Calculated properties

At the PBEsol on rescaled r2SCAN geometries level, an unsupported (0001) film with a thickness of 0.52 nm, made of trigonal Pd2Al3 (P-3m1, #164) (5-atomic-layer slab, Al-terminated on both sides, unrelaxed spacing of 1.02 Å to the subsurface Pd layer) shows a density of states at the Fermi level of 0.273 states/(eV atom).